DFT results

[SevenNet-l3i5 (machine-learned potential)] Co4Ni4N (Pmm2, No. 25), 2 + 2 superlattice: bulk elastic modulus = 258 GPa
[DFT (PBEsol)] InAl2GaAs2Sb2 (P1, No. 1): conduction-band effective mass = 0.05 m₀
[DFT (r2SCAN)] SrCaMgGa7 (Pmm2, No. 25), 1 + 1 superlattice: heat of formation = -0.45 eV/atom
[HISS] YAgSi (P63/mmc): DOS near EF (about ±0.4 eV) = 0.242 states/eV per atom
[DFT (r2SCAN)] TaMoRh2 (P4/mmm, No. 123), 3 + 3 superlattice: DOS near EF (about ±0.4 eV) = 0.679 states/eV per atom
[DFT (PBEsol)] PdGa (Pm-3m, No. 221): Poisson's ratio νH in the Hill approximation = 0.412, polycrystalline longitudinal sound velocity = 4.430 km/s, transverse wave speed cT in a polycrystalline solid = 1.713 km/s, Debye temperature ΘD from the average sound velocity = 237.8 K
[r2SCAN+D3(BJ)] 3R-MoS2 (R3m, No. 160): unit-cell parameter a = 3.171 Å, c-axis length = 18.44 Å, density = 4.965 g/cm³, mean distance to the closest neighbouring atom = 2.400 Å, avg. distance from Mo to its 6 NNs = 2.401 Å [measured: a = 3.16, c = 18.33 Å (3R), density = 5.0098 g/cm³ (3R, single crystal)]
[DFT (LDA)] Ca4Cu3Ag3Ga2 (R-3m, No. 166), 1 + 1 superlattice (remark: doubtful: it includes the strain energy of another functional's geometry): heat of formation = -0.27 eV/atom
[HSE12s] Pt3PdCoNiSi3Ge3 (Pm, No. 6), 1 + 1 superlattice: volume = 13.9 Å³ per atom
[PBEsol+U+SOC] NpO2F2, nanosheet, two layers, parallel, O over O: electron affinity (EA) = 6.54 eV
[B1WC] SrMg2AsP (Cmme, No. 67), 2 + 2 superlattice: calculated electronic band gap = 1.21 eV
[LAK] Rb2Cd2SbBi (P4mm, No. 99) (remark: doubtful: it includes the strain energy of another functional's geometry): heat of formation = -0.45 eV/atom
[rev-vdW-DF2] GePoTe (P21/m, No. 11): avg. distance from Te to its 2 NNs = 2.763 Å
[DFT (PBEsol)] Ti3Zn (Pm-3m, No. 221): DOS near EF (about ±0.4 eV) = 1.169 states/eV per atom
[optB88-vdW] tetragonal TiIr: DOS near EF (about ±0.4 eV) = 0.966 states/eV per atom
[DFT (r2SCAN)] Zn4S2TeSe (P2221), 2 + 2 superlattice: heat of formation = -0.81 eV/atom